Computed values

When WPtAgAl [F-43m] is calculated with SevenNet-l3i5 (machine-learned potential), the lowest zone-center optical phonon frequency (negative if imaginary) is 28.81 cm^-1.
We ran PBEsol on BSi<sub>2</sub>As [I-42d] ((100) plane strained biaxially by +1%, remaining dimensions unchanged) and found that its lowest zone-center optical phonon frequency (negative if imaginary) is 144.9 cm^-1.
We ran PBEsol on Al<sub>2</sub>Si<sub>2</sub>O<sub>7</sub> [C2/m] and found that its lowest zone-center optical phonon frequency (negative if imaginary) is 13.54 cm^-1, its ε<sub>∞</sub> (isotropic average) is 3.087 and its orientationally averaged refractive index in the long-wavelength limit is 1.757. Measurements on Al2Si2O7 (high-pressure phase) find a refractive index of 1.757 (at 589 nm, mean index, synthesised above about 100 kbar, possible OH content).
When CdHg<sub>2</sub>Zn<sub>2</sub>Te<sub>5</sub> [R3m] is calculated with r2SCAN, the lowest zone-center optical phonon frequency (negative if imaginary) is 17.94 cm^-1.
When α-ThSi2-type LaGe2 [I41/amd] (+1.5% uniaxial strain along [001]) is calculated with r2SCAN, the lowest zone-center optical phonon frequency (negative if imaginary) is 59.09 cm^-1.
When Ta<sub>2</sub>Ti<sub>3</sub>Ir [R-3m] is calculated with r2SCAN, the lowest zone-center optical phonon frequency (negative if imaginary) is 90.62 cm^-1.
When RbB<sub>2</sub>NbO<sub>6</sub> [R-3] is calculated with MACE-MPA-0 (machine-learned potential) (remark: doubtful), the lowest zone-center optical phonon frequency (negative if imaginary) is 20.61 cm^-1.
When SbCrF<sub>6</sub> [R-3] is calculated with PET-OMat-S (machine-learned potential) (remark: doubtful: it relaxed to a cell whose proportions differ from the given one's by over 8%), the lowest zone-center optical phonon frequency (negative if imaginary) is 57.49 cm^-1.
When In<sub>4</sub>NAs<sub>3</sub> [R3m] ((0001) plane strained biaxially by -2.4%, remaining dimensions unchanged) is calculated with r2SCAN, the lowest zone-center optical phonon frequency (negative if imaginary) is 31.57 cm^-1.
We ran PET-OMat-S (machine-learned potential) on corundum-type V2O3 [R-3c] (-1.2% biaxial strain in the (10-10) plane) and found that its lowest zone-center optical phonon frequency (negative if imaginary) is 213.2 cm^-1.
When rock-salt titanium carbide [Fm-3m] (+1.5% [110] uniaxial strain) is calculated with MEAM (force field), the lowest zone-center optical phonon frequency (negative if imaginary) is 683.3 cm^-1.
When Ba2HgP2 [I4/mmm] is calculated with PET-OMat-S (machine-learned potential), the lowest zone-center optical phonon frequency (negative if imaginary) is 39.77 cm^-1.